Compound	Symmetry	Functional	Calculated E_gap [eV]
rhombohedral SrCd3Br8	R-3m, No. 166	hybrid DFT (HSE06)	4.0